{"compound": "Fr2NaInBi2", "space_group": "Ibam", "method": "r2SCAN+rVV10", "mean Bader basin volume V_Bader of Fr [Å^3]": 48.9, "mean Bader basin volume V_Bader of Na [Å^3]": 11.2, "mean Bader basin volume V_Bader of In [Å^3]": 27.5, "mean Bader basin volume V_Bader of Bi [Å^3]": 56.2}
{"compound": "hexagonal DyRh₅Si₃", "space_group": "P6₃/m, no. 176", "method": "r²SCAN", "mean Bader basin volume V_Bader of Dy [Å^3]": 15.2, "mean Bader basin volume V_Bader of Rh [Å^3]": 17.2, "mean Bader basin volume V_Bader of Si [Å^3]": 10.8}
{"compound": "monoclinic Ag₂Sc₂USe₆", "space_group": "C2/m, no. 12", "method": "r2SCAN+rVV10", "mean Bader basin volume V_Bader of Ag [Å^3]": 19.7, "mean Bader basin volume V_Bader of Sc [Å^3]": 10.8, "mean Bader basin volume V_Bader of U [Å^3]": 20.1, "mean Bader basin volume V_Bader of Se [Å^3]": 31.3}
{"compound": "monoclinic BaMg₆Zn₃", "space_group": "P2₁/m, no. 11", "method": "r²SCAN", "mean Bader basin volume V_Bader of Ba [Å^3]": 29.8, "mean Bader basin volume V_Bader of Mg [Å^3]": 12.0, "mean Bader basin volume V_Bader of Zn [Å^3]": 43.2}
{"compound": "V4CrRu5", "space_group": "P4/mmm", "method": "r²SCAN", "mean Bader basin volume V_Bader of V [Å^3]": 9.1, "mean Bader basin volume V_Bader of Cr [Å^3]": 11.4, "mean Bader basin volume V_Bader of Ru [Å^3]": 17.6}
{"compound": "CaIrSi2", "space_group": "Cmcm", "method": "r²SCAN", "mean Bader basin volume V_Bader of Ca [Å^3]": 13.5, "mean Bader basin volume V_Bader of Ir [Å^3]": 25.5, "mean Bader basin volume V_Bader of Si [Å^3]": 17.0}
{"compound": "monoclinic AgIr₃O₉", "space_group": "P2₁/m, no. 11", "method": "r²SCAN", "mean Bader basin volume V_Bader of Ag [Å^3]": 15.1, "mean Bader basin volume V_Bader of Ir [Å^3]": 11.1, "mean Bader basin volume V_Bader of O [Å^3]": 11.3}
{"compound": "monoclinic KIn₄S₅Cl", "space_group": "P2₁/m, no. 11", "method": "r²SCAN", "mean Bader basin volume V_Bader of K [Å^3]": 20.9, "mean Bader basin volume V_Bader of In [Å^3]": 18.3, "mean Bader basin volume V_Bader of S [Å^3]": 28.9, "mean Bader basin volume V_Bader of Cl [Å^3]": 29.4}
{"compound": "orthorhombic LaAgOS (lanthanum silver oxysulfide)", "space_group": "Pcca, no. 54", "method": "r²SCAN", "mean Bader basin volume V_Bader of Ag [Å^3]": 19.4, "mean Bader basin volume V_Bader of La [Å^3]": 19.5, "mean Bader basin volume V_Bader of O [Å^3]": 13.0, "mean Bader basin volume V_Bader of S [Å^3]": 25.5}
{"compound": "tetragonal NiPd₂Pt₂", "space_group": "I4/mmm, no. 139", "method": "r²SCAN", "mean Bader basin volume V_Bader of Ni [Å^3]": 9.6, "mean Bader basin volume V_Bader of Pd [Å^3]": 14.6, "mean Bader basin volume V_Bader of Pt [Å^3]": 16.3}
{"compound": "cubic Rh₂MnPb", "space_group": "Fm3̄m, no. 225", "method": "r²SCAN", "mean Bader basin volume V_Bader of Rh [Å^3]": 17.7, "mean Bader basin volume V_Bader of Mn [Å^3]": 11.3, "mean Bader basin volume V_Bader of Pb [Å^3]": 17.6}
{"compound": "MnGe3I8", "space_group": "R-3m", "method": "r2SCAN+U+rVV10", "mean Bader basin volume V_Bader of Mn [Å^3]": 13.8, "mean Bader basin volume V_Bader of Ge [Å^3]": 19.1, "mean Bader basin volume V_Bader of I [Å^3]": 44.0}